WC gives MgGaBi (space group F-43m) a shear modulus (Hill average) of 7.42 GPa, a Young's modulus (Hill average) of 21.04 GPa, an elastic constant C11 of 70.90 GPa, an elastic constant C12 of 28.26 GPa and an elastic constant C44 of 2.97 GPa. PET-MAD-S 1.6 (machine-learned potential) predicts that Ag5In (space group P-6m2) has a shear modulus (Hill average) of 26.16 GPa, a Young's modulus (Hill average) of 69.93 GPa, an elastic constant C11 of 102.6 GPa, an elastic constant C12 of 62.41 GPa, an elastic constant C13 of 46.38 GPa and an elastic constant C33 of 125.9 GPa. Stillinger-Weber (force field) predicts that Zn5S2Se2Te (space group R3m) has a shear modulus (Hill average) of 36.38 GPa, a Young's modulus (Hill average) of 96.29 GPa, an elastic constant C11 of 153.4 GPa, an elastic constant C12 of 75.29 GPa, an elastic constant C13 of 58.56 GPa and an elastic constant C33 of 132.2 GPa. GGA-PBEsol gives CaAlGaSe4 (space group Ama2) a shear modulus (Hill average) of 21.98 GPa, a Young's modulus (Hill average) of 55.18 GPa, a Poisson's ratio (Hill average) of 0.255, a longitudinal speed of sound in a polycrystal of 3.898 km/s and a transverse speed of sound in a polycrystal of 2.235 km/s. SevenNet-0 (machine-learned potential) predicts that Ti5Ga (space group Cmmm) (remark: doubtful: it relaxed to a cell whose proportions differ from the given one's by over 8%) has a shear modulus (Hill average) of 10.58 GPa, a Young's modulus (Hill average) of 30.79 GPa, a Poisson's ratio (Hill average) of 0.456, a longitudinal speed of sound in a polycrystal of 5.030 km/s, a transverse speed of sound in a polycrystal of 1.437 km/s and an elastic Debye temperature of 190.8 K. DFT-LDA gives CaHg3F8 (space group Pm-3m) a shear modulus (Hill average) of 29.86 GPa, a Young's modulus (Hill average) of 82.59 GPa, a highest zone-centre vibration of the computed cell of 396.5 cm⁻¹, an energy of mixing from CaF2 and HgF2 in the Fm-3m structure of -4.162 meV/atom, a Poisson's ratio (Hill average) of 0.383 and a longitudinal speed of sound in a polycrystal of 4.382 km/s. PET-OMat-S+D3(BJ) (machine-learned potential) gives Cs2TaSBr5 (space group I4mm) a shear modulus (Hill average) of 6.58 GPa, a Young's modulus (Hill average) of 16.85 GPa, an elastic constant C11 of 26.34 GPa, an elastic constant C12 of 5.05 GPa, an elastic constant C13 of 8.74 GPa and an elastic constant C33 of 17.86 GPa. MACE-MPA-0 (machine-learned potential) gives Y2Si (space group I4/mcm) a shear modulus (Hill average) of 36.47 GPa, a Young's modulus (Hill average) of 90.29 GPa, an elastic constant C11 of 108.8 GPa, an elastic constant C12 of 37.53 GPa, an elastic constant C13 of 39.90 GPa and an elastic constant C33 of 72.67 GPa. PET-MAD-S 1.6 (machine-learned potential) gives Zr3WIn2C2 (space group P3m1) a shear modulus (Hill average) of 78.70 GPa, a Young's modulus (Hill average) of 193.4 GPa, an elastic constant C11 of 219.7 GPa, an elastic constant C12 of 58.80 GPa, an elastic constant C13 of 73.43 GPa and an elastic constant C33 of 220.5 GPa. PET-OMAD-S (machine-learned potential) predicts that Lu10PN (space group P2/m) has a shear modulus (Hill average) of 30.18 GPa, a Young's modulus (Hill average) of 75.89 GPa, a Poisson's ratio (Hill average) of 0.257, a longitudinal speed of sound in a polycrystal of 3.019 km/s, a transverse speed of sound in a polycrystal of 1.726 km/s and an elastic Debye temperature of 196.6 K. SevenNet-0+D3(BJ) (machine-learned potential) predicts that Li2CdSiS2Te2 (space group Fmm2) has a shear modulus (Hill average) of 6.83 GPa, a Young's modulus (Hill average) of 19.12 GPa, a highest zone-centre vibration of the computed cell of 458.2 cm⁻¹, a Poisson's ratio (Hill average) of 0.400, a longitudinal speed of sound in a polycrystal of 3.159 km/s and a transverse speed of sound in a polycrystal of 1.292 km/s. MACE-MPA-0 (machine-learned potential) gives In2LuAlS6 (space group R3) a shear modulus (Hill average) of 30.19 GPa, a Young's modulus (Hill average) of 80.15 GPa, an elastic constant C11 of 124.2 GPa, an elastic constant C12 of 64.71 GPa, an elastic constant C13 of 51.51 GPa and an elastic constant C33 of 114.9 GPa. PET-OMAD-S (machine-learned potential) predicts that Ca3AsBrCl2 (space group P4/mmm) has a shear modulus (Hill average) of 25.63 GPa, a Young's modulus (Hill average) of 63.09 GPa, an elastic constant C11 of 91.38 GPa, an elastic constant C12 of 10.61 GPa, an elastic constant C13 of 12.67 GPa and an elastic constant C33 of 96.95 GPa. rVV10 predicts that Li2Bi2O2SSe (space group P4mm) has a shear modulus (Hill average) of 31.04 GPa, a Young's modulus (Hill average) of 80.35 GPa, an elastic constant C11 of 130.0 GPa, an elastic constant C12 of 52.29 GPa and an elastic constant C13 of 38.40 GPa. PET-OMat-S (machine-learned potential) gives Sc2AuIn (space group P4/mmm) a shear modulus (Hill average) of 35.25 GPa, a Young's modulus (Hill average) of 92.04 GPa, an elastic constant C11 of 110.9 GPa, an elastic constant C12 of 60.48 GPa, an elastic constant C13 of 66.51 GPa and an elastic constant C33 of 101.7 GPa. SevenNet-l3i5 (machine-learned potential) gives K6F4BrCl (space group C2/m) a shear modulus (Hill average) of 10.42 GPa, a Young's modulus (Hill average) of 26.52 GPa, a highest zone-centre vibration of the computed cell of 227.2 cm⁻¹, an energy of mixing from K3F2Br and K3F2Cl in the Immm structure of 1.298 meV/atom, a Poisson's ratio (Hill average) of 0.272 and a longitudinal speed of sound in a polycrystal of 3.824 km/s. SG4 predicts that MgHgTe2 (space group C2/m) has a shear modulus (Hill average) of 11.86 GPa, a Young's modulus (Hill average) of 30.52 GPa, a Poisson's ratio (Hill average) of 0.287, a longitudinal speed of sound in a polycrystal of 2.355 km/s, a transverse speed of sound in a polycrystal of 1.287 km/s and an elastic Debye temperature of 141.0 K. GGA-PBEsol predicts that Ba3SrCl4Br4 (space group I4mm) has a shear modulus (Hill average) of 11.80 GPa, a Young's modulus (Hill average) of 31.48 GPa, a highest zone-centre vibration of the computed cell of 173.2 cm⁻¹, an energy of mixing from SrClBr and BaClBr in the P4/nmm structure of 3.915 meV/atom, a Poisson's ratio (Hill average) of 0.334 and a longitudinal speed of sound in a polycrystal of 3.421 km/s. MACE-MPA-0 (machine-learned potential) gives Hf3TaCN3 (space group Pmmm) a shear modulus (Hill average) of 149.9 GPa, a Young's modulus (Hill average) of 386.4 GPa, a Poisson's ratio (Hill average) of 0.289, a longitudinal speed of sound in a polycrystal of 6.040 km/s, a transverse speed of sound in a polycrystal of 3.292 km/s and an elastic Debye temperature of 483.4 K. PET-OMAD-S (machine-learned potential) gives Co2SiGe3 (space group Pn-3m) a shear modulus (Hill average) of 56.80 GPa, a Young's modulus (Hill average) of 151.6 GPa, a highest zone-centre vibration of the computed cell of 298.5 cm⁻¹, an energy of mixing from CoSi2 and CoGe2 in the Fm-3m structure of 25.18 meV/atom, a Poisson's ratio (Hill average) of 0.334 and a longitudinal speed of sound in a polycrystal of 5.614 km/s. PET-OMat-S (machine-learned potential) predicts that LaNiCuZn (space group R3m) has a shear modulus (Hill average) of 25.57 GPa, a Young's modulus (Hill average) of 68.34 GPa, an elastic constant C11 of 125.0 GPa, an elastic constant C12 of 58.70 GPa, an elastic constant C13 of 47.60 GPa and an elastic constant C33 of 84.85 GPa. PET-OMAD-S (machine-learned potential) gives MoB3 (space group R-3m) a shear modulus (Hill average) of 203.2 GPa, a Young's modulus (Hill average) of 482.7 GPa, an elastic constant C11 of 553.4 GPa, an elastic constant C12 of 95.02 GPa, an elastic constant C13 of 157.7 GPa and an elastic constant C33 of 403.0 GPa. MACE-MPA-0 (machine-learned potential) predicts that Sc4TiO4 (space group I4/m) has a shear modulus (Hill average) of 82.04 GPa, a Young's modulus (Hill average) of 208.9 GPa, an elastic constant C11 of 244.7 GPa, an elastic constant C12 of 111.9 GPa, an elastic constant C13 of 99.94 GPa and an elastic constant C33 of 268.7 GPa. GGA-PBEsol gives SnSi5 (space group Imm2) a shear modulus (Hill average) of 51.79 GPa, a Young's modulus (Hill average) of 128.2 GPa, a Poisson's ratio (Hill average) of 0.238, a Vickers hardness (empirical estimate) of 7.820 GPa and a longitudinal speed of sound in a polycrystal of 6.808 km/s. PET-OMAD-S (machine-learned potential) predicts that Nb4C2SiSn (space group P-6m2) has a shear modulus (Hill average) of 88.43 GPa, a Young's modulus (Hill average) of 227.1 GPa, an elastic constant C11 of 267.2 GPa, an elastic constant C12 of 113.3 GPa, an elastic constant C13 of 138.0 GPa and an elastic constant C33 of 267.5 GPa. PET-MAD-S 1.6 (machine-learned potential) predicts that Ti2In2N (space group R-3m) has a shear modulus (Hill average) of 63.40 GPa, a Young's modulus (Hill average) of 158.9 GPa, an elastic constant C11 of 191.1 GPa, an elastic constant C12 of 61.61 GPa, an elastic constant C13 of 57.83 GPa and an elastic constant C33 of 233.7 GPa. EAM (force field) gives MoFe4 (space group I4/m) a shear modulus (Hill average) of 83.23 GPa, a Young's modulus (Hill average) of 217.0 GPa, an elastic constant C11 of 289.9 GPa, an elastic constant C12 of 108.9 GPa, an elastic constant C13 of 150.3 GPa and an elastic constant C33 of 259.9 GPa. PET-OMat-S (machine-learned potential) gives ZrNbFe2 (space group P4/mmm) a shear modulus (Hill average) of 53.10 GPa, a Young's modulus (Hill average) of 143.5 GPa, an elastic constant C11 of 257.7 GPa, an elastic constant C12 of 105.5 GPa, an elastic constant C13 of 118.6 GPa and an elastic constant C33 of 250.5 GPa. MACE-MPA-0 (machine-learned potential) gives TiNb2Ga (space group P4_2/mmc) a shear modulus (Hill average) of 58.02 GPa, a Young's modulus (Hill average) of 151.0 GPa, an elastic constant C11 of 253.1 GPa, an elastic constant C12 of 72.38 GPa, an elastic constant C13 of 74.96 GPa and an elastic constant C33 of 196.6 GPa. GGA-PBEsol predicts that Rb5AuO2Te (space group P4/mmm) has a shear modulus (Hill average) of 10.14 GPa, a Young's modulus (Hill average) of 26.42 GPa, an elastic constant C11 of 40.63 GPa, an elastic constant C12 of 8.19 GPa and an elastic constant C13 of 13.17 GPa. MACE-MPA-0 (machine-learned potential) predicts that Y2ScInO (space group P4/mmm) has a shear modulus (Hill average) of 51.18 GPa, a Young's modulus (Hill average) of 125.7 GPa, an elastic constant C11 of 132.8 GPa, an elastic constant C12 of 32.53 GPa, an elastic constant C13 of 57.63 GPa and an elastic constant C33 of 137.2 GPa. PET-OMAD-S (machine-learned potential) predicts that CdPbSTe (space group Pmm2) has a shear modulus (Hill average) of 16.52 GPa, a Young's modulus (Hill average) of 42.50 GPa, a Poisson's ratio (Hill average) of 0.286, a longitudinal speed of sound in a polycrystal of 2.846 km/s, a transverse speed of sound in a polycrystal of 1.558 km/s and an elastic Debye temperature of 167.9 K.